Calculated properties

At the r2SCANh level, the lithium copper selenide Li5Cu3Se4 (space group P-43m, #215) shows a ΔEf of -0.97 eV/atom. According to PBE, the scandium cobalt boride ScCo2B (space group Fm-3m, #225) has a ΔEf of -0.02 eV/atom. At the r2SCAN level, Li5Mg4SiAs3 (space group P-43m, #215) shows a ΔEf of -0.66 eV/atom. According to r2SCAN+rVV10, the cesium iron oxide Cs3FeO3 (space group C2/m, #12) has a ΔEf of -1.62 eV/atom.